| compound | case | method | remark | result |
|---|---|---|---|---|
| HF attack on a GeH(SiH3)2-SiH3 cluster representing SiGe with Ge–Si bond rupture in aqueous medium | 3 further explicit waters, etchant at 1 mol/L, direct path with no adduct | ωB97M-V/SMD//B3LYP-D4 | this method missed its lab check | ΔG(separated reactants → reactant complex) at 25 °C 32.5 kJ/mol; relative Gibbs energy of the TS at 25 °C (Ge-F formation, Ge-Si cleavage and 4 H transfers, separated reactants = 0) 187.2 kJ/mol; Gibbs free energy of the product complex relative to the separated reactants at 25 °C 22.7 kJ/mol |
| N vacancy near the interface of Si3N4 on the polar faces of Al0.25Ga0.75N | 1.2 Å into the amorphous Si3N4 from interface 1, the metal face, (0001), of Al0.25Ga0.75N against Si3N4, total charge +2, reaction: H in the N vacancy → the vacancy + H on a nearby anion | HSE06 hybrid DFT | one path at one site in one model; a higher saddle may be missing; more than one step, with one saddle converged; not checked against measurements | forward barrier height 2.56 eV |
| unsupported (100) thin film of brookite-phase TiO2 with 6 cation layers | indexed on a 9.2 × 5.4 × 5.1 Å cell, with 1 × (O replaced by 2 F) on each face per 28 Å² cell | one-shot HSE06 on r2SCAN+rVV10 orbitals and geometries | not checked against measurements; one-shot gaps come out too wide in this compound; the k-mesh can miss a band edge | χ (mean of both faces) 5.16 eV; calculated band-gap energy (counting any surface states) 4.33 eV |
| gas-phase reaction SiH2(NMe2)2 + H2O → SiH(NMe2)2(OH) + H2 | - | ωB97M(2)//PBE0-D3(BJ) | - | 298 K reaction enthalpy -102.7 kJ/mol |
| gas-phase reaction NbCl4(OH) → NbCl4 + OH | - | a collision-limit estimate on ωB97M(2)//PBE0-D3(BJ) | not checked against measurements | log₁₀ of the upper-bound high-pressure-limit rate coefficient in s⁻¹ at 200 °C -20.5; log₁₀ of the upper-bound high-pressure-limit rate coefficient in s⁻¹ at 300 °C -13.9; log₁₀ of the upper-bound high-pressure-limit rate coefficient in s⁻¹ at 400 °C -9.2 |
| the reaction Rh(EtCp)(cod)(g) + 39/2 HCHO(g) → Rh(s) + 39/2 CO(g) + 15 CH4(g) | cod: 1,5-cyclooctadiene | rev-vdW-DF2 | this method missed its lab check, putting depositions too far uphill | electronic contribution to the reaction energy -6.92 eV; free energy of reaction, ΔGr, at 200 °C and a partial pressure of 1 bar for each gas -17.12 eV; free energy of reaction, ΔGr, at 300 °C and a partial pressure of 1 bar for each gas -19.13 eV; free energy of reaction, ΔGr, at 400 °C and a partial pressure of 1 bar for each gas -21.10 eV |
| step [Ga(OH)3(NH2)]⁻ + HF → [GaF(OH)3]⁻ + NH3 in aqueous medium | undissociated molecules at 1 mol/L in pure water, no explicit solvent | ωB97M-V/C-PCM//B3LYP-D4 | checked against only a few measurements; continuum solvation is poor at so high a charge | change in Gibbs energy on reaction at 25 °C -107.1 kJ/mol |
| WOCl4 + SiCl3 → WOCl3 + SiCl4 (abstraction, gas phase) | - | ωB97X-D3(BJ) | - | r(W–Cl) of the reacting bond in the first reactant 2.28 Å; Mayer bond order of the reacting W-Cl bond in the first reactant 1.10; W Hirshfeld charge (first reactant) 0.69 e |
| SiMe2Cl2 adsorbed on hydroxylated monoclinic HfO2(-111), with 2.3 terminal OH and 2.3 bridging OH per nm² | coverage 0.76 per nm², reacted: split into SiC2H6Cl (on Hf and O) and Cl (on Hf), 1 Si-Cl bond opened | r2SCAN+rVV10 | not checked against measurements; other products may be lower | E_ads for reactive adsorption from the gas phase (negative if exothermic) -2.30 eV |
| electron-induced loss of a singly charged chlorine cation from gas-phase SnFCl2 leaving neutral SnFCl and 2 free electrons | - | B2GP-PLYP-D3(BJ)//ωB97X-D3(BJ) | not checked against measurements | thermochemical threshold at 0 K 14.50 eV |
| diamond (carbon) | nitrogen interstitial defect (N(i)), charge -1, no free-carrier scattering, 1e20 defects/cm³, 300 K, relaxation-time approximation | PBEsol (partly with r2SCAN force constants) + T-matrix and Boltzmann transport | the same calculation in r2SCAN missed its lab check on dopants that give free carriers; from a small supercell, whose images affect the defect strongly | 50% accumulation frequency of the lattice thermal conductivity 6.1 THz; MFP at the 50% point of the phonon thermal conductivity accumulation function 1400 nm |
| electron-induced loss of a singly charged fluorine cation from gas-phase WF4 leaving neutral WF3 and 2 free electrons | - | r2SCAN-D4//ωB97X-D3(BJ) | not checked against measurements; a ground state's spin is unsure | thermochemical threshold at 0 K 23.08 eV |
| oxygen interstitial (O_i) in amorphous In-Ga oxide with In:Ga = 1:2 | at a site where it rests at charge 0 as a peroxide ion, with O bonded to Ga at 1.95 Å, In at 2.20 Å, and O bonded to Ga at 2.02 Å, In at 2.17 Å | HISS | a learned potential made the glass; not checked against measurements, and a related check on crystals missed; one site in one model | transition level ε(0/-2) measured down from the CBM 1.52 eV; transition level ε(0/-2) measured from the VBM 2.36 eV |
| aqueous cleavage of the Si-O bond of Si(OH)3-OH by HF with H3PO4 | 3 further explicit waters, etchant at 1 mol/L, its parts already together, associative path | ωB97M-V/SMD//B3LYP-D4 | this method missed its lab check | overall free-energy barrier ΔG‡ (25 °C, largest climb from the reactants or any earlier minimum) 57.2 kJ/mol; log₁₀(k_TST/s⁻¹) per bond (25 °C, [preassociated etchant] = 1 M) 2.8 |
| nitrogen-on-oxygen substitutional defect in amorphous indium-gallium-zinc oxide (In:Ga:Zn molar ratio of 2:1:1) | at an O site originally bonded to Ga at 1.86 Å, Ga at 1.88 Å, Zn at 2.10 Å, In at 2.14 Å, Fermi level at the conduction band minimum, against ½N2 and ½O2 | DD-PBE0 | a learned potential made the glass; not checked against measurements, and a related check on crystals missed; a single hole may be bound too weakly; one site in one model | energy of formation for charge state 0 5.12 eV |
| zinc(II) oxide (ZnO) | hydrogen interstitial defect (H(i)), charge +1, C3v symmetry | r2SCAN meta-GGA | - | H–O bond length at the defect 0.966 Å; net spin magnetic moment 0 μB |